Calculated properties

formula; space group; system; functional; result
BiAs7O12; No. 1; -; DFT-LDA; electron effective mass 1.07 m_e
LiZnCdGaSe4; I-4; +2.25% biaxial strain in the (110) plane; GLLB-SC; hole mass (harmonic mean over directions) 0.415 m_e